Calculated properties

compound & space group & case & functional & remark & result \\
\hline
Ga$_2$GeN & P6$_3$/mmc, No. 194 & - & rSCAN & - & calculated band gap 0.00 eV \\
In$_3$AgP$_2$Te$_2$ & P$\bar{4}$m2, No. 115 & - & r²SCAN & - & shear modulus (Hill average) 20.95 GPa; Young's modulus (Hill average) 55.53 GPa; elastic constant C11 89.61 GPa; elastic constant C12 26.44 GPa; elastic constant C13 42.98 GPa \\
AlNaSe$_2$ & P$\bar{3}$m1, No. 164 & - & SevenNet-0+D3(BJ) (machine-learned potential) & without LO-TO splitting & top optical phonon 349 cm⁻¹ \\
layered LiCoO2 & R-3m & - & PBE0 & - & calculated band gap 4.97 eV \\
SnCuNi$_2$ & Fm$\bar{3}$m, No. 225 & -2% (111) biaxial strain & PBEsol & - & density of states within about 0.2 eV of the Fermi level 0.521 states/eV per atom; mean Fermi velocity 6.325 10⁵ m/s; energy relative to the unstrained cell 10.89 meV/atom; mean in-plane stress, positive in tension -6.969 GPa \\
Sn$_4$PbTe$_5$ & R$\bar{3}$m, No. 166 & - & PET-MAD-S 1.6 (machine-learned potential) & - & shear modulus (Hill average) 20.52 GPa; Young's modulus (Hill average) 52.16 GPa; elastic constant C11 64.37 GPa; elastic constant C12 18.48 GPa; elastic constant C13 30.94 GPa; elastic constant C33 52.29 GPa \\
BaPtBiO6 & P-31m & - & r²SCAN & - & energy of formation -1.32 eV per atom \\
C$_{15}$H$_{10}$O$_2$ & P$\bar{1}$, No. 2 & at p = 3 GPa & non-SCC DFTB+LJ (tight binding) & - & calculated smallest direct gap 2.352 eV \\
AgTaHf & P4/nmm, No. 129 & - & r²SCAN-L & - & density of states within about 0.2 eV of the Fermi level 0.830 states/eV per atom \\
CoCdMgAs$_2$O$_8$ & P1, No. 1 & +1.6% (001) biaxial strain & r²SCAN & - & largest spin moment on one atom 2.696 μB \\
Pb$_4$CdS$_5$ & I4/mmm, No. 139 & fixed CdPb$_4$Se$_5$ cell & HSE06 & - & calculated smallest direct gap 1.750 eV; hole mass (harmonic mean over directions) 0.298 m_e \\
Sc6IrCo5 & Cmmm & +4.5% uniaxial strain along [001], other dimensions held & PBEsol & - & density of states within about 0.4 eV of the Fermi level 0.530 states/eV per atom; spin polarisation near the Fermi level 4.69 %; largest spin moment on one atom 0.430 μB; uniaxial stress, positive in tension 8.237 GPa \\